DFT results

Within r²SCAN, an O atom (bonded to 4 Zn; 2.54 Å from the defect) at an O vacancy (charge +2; the missing O was bonded to 2 In and 2 Zn; nearest metals Zn at 2.3 Å, In at 2.4 Å, Zn at 2.5 Å, In at 2.6 Å and Zn at 3.0 Å) in amorphous oxide with a metal composition of In:Ga:Zn = 5:1:6 (remark: such values missed their lab check; a learned potential made the glass) is found to have a quadrupole coupling C_Q of ¹⁷O of 1.91 MHz and a field-gradient asymmetry η of 0.69.
Within PW6B95-D3(BJ)//ωB97X-D3(BJ), the gas-phase reaction Mo(MeCp)(CO)2(NO) + Si(OH)(NH2)3 → Mo(OSi(NH2)3)(CO)2(NO) + MeCpH (second reactant: a molecular model of a silanol on nitride; surface modeled: silicon nitride; MeCpH: 1-methylcyclopentadiene) (remark: not checked against measurements; the saddle lies below the separated products; another of the model's groups binds in the highest saddle, which may lie too low; part of the path wasn't followed, so the barrier may be higher) is found to have an activation enthalpy at 298 K (from separated reactants, singlet path) of 64.0 kJ/mol.
The jump of one host Al atom into a neighboring Al vacancy in Al3Zr (space group I4/mmm) (2.83 Å jump with fractional vector -0.5, -0.5, 0, from the 4c Al site to an equivalent one, D023 structure) was studied in r²SCAN (remark: not checked against measurements), where its energy barrier equals 0.86 eV.
Within HSE06, Sn3Zr5N (space group P63/mcm) (structure optimized with r2SCAN) is found to have a product ρλ of resistivity and mean free path (constant mean free path, along a) of 32.9 ×10⁻¹⁶ Ω m², a product ρλ of resistivity and mean free path (constant mean free path, along c) of 18.6 ×10⁻¹⁶ Ω m² and a product ρλ of resistivity and mean free path (constant mean free path, from the conductivity's mean over directions) of 26.2 ×10⁻¹⁶ Ω m².
Within scalar-relativistic Hartree-Fock, an isolated system of one neutral ruthenium atom and one neutral cadmium atom (lowest state found, classical two-body scattering using the repulsive portion of V(R), COM collision energy) (remark: not checked against measurements) is found to have a momentum-transfer cross section (at 100 eV) of 5.25 Å², a momentum-transfer cross section (at 300 eV) of 3.26 Å², a momentum-transfer cross section (at 1000 eV) of 1.85 Å² and a momentum-transfer cross section (at 3000 eV) of 1.02 Å².
Within r²SCAN, the 13 non-hydroxyl O atoms (those within 4 Å of the defect) at interstitial H (charge +1; as a hydroxyl; nearest metals Ga at 2.5 Å, Zn at 2.7 Å, In at 2.9 Å, Ga at 3.0 Å and In at 3.0 Å) in low-density a-InGaZnO4 model with ρ = 5.24 g·cm⁻³ (remark: not checked against measurements; a learned potential made the glass; without the cell's charged background, about 0.2 eV higher per unit of positive charge) is found to have a mean initial-state O 1s binding-energy shift (relative to the same atoms without the defect) of 0.15 eV.
Within scalar-relativistic PBE0, an isolated system of one neutral neon atom and one neutral lanthanum atom (lowest-lying state found, measured from the free-atom dissociation limit) (remark: not checked against measurements) is found to have an interaction energy (0.5 Å apart) of 1048.9 eV, an interaction energy (0.6 Å apart) of 614.4 eV, an interaction energy (0.7 Å apart) of 374.5 eV, an interaction energy (0.8 Å apart) of 226.5 eV, an interaction energy (0.9 Å apart) of 138.7 eV and an interaction energy (1 Å apart) of 87.58 eV.
Within transition-state theory on HSE06-D3(BJ)//r2SCAN+rVV10, the reaction Ge2H6 → Ge2H5* + H* (with the H going to the surface's N or O, opening one of the surface's Si-N bonds) on amorphous Si2N2O surface terminated with 1.7 NH2, 3.4 OH and 3.4 NH groups per nm² (lateral cell area 1.18 nm², under 10 Pa of gas) (remark: r2SCAN+rVV10 missed its lab check on sticking probabilities; an unconfirmed saddle; its edge-sharing tetrahedra may be unusually reactive; one patch of a glass that a learned potential made; the saddle may be that of another motion; the slab has a lower form; with estimated vibrations) is found to have a Arrhenius activation energy of the reaction from the adsorbed state (250 °C) of 1.56 eV, a log10 of the rate constant of the reaction from the adsorbed state in s⁻¹ (250 °C) of -3.8, a log10 of the reverse rate constant in s⁻¹ (250 °C) of 2.0 and a log10 of the forward rate per site in s⁻¹, ignoring the reverse reaction (250 °C) of -10.7.